Computed values

At the HSE06 with independent particles, at 589 nm level, orthorhombic LaScO3 (wavelength: 589) shows a n at 589 nm (HSE06, for ħω < direct Eg) of 2.05 and a HSE06 birefringence at 589 nm (if below the direct band gap) of 0.034.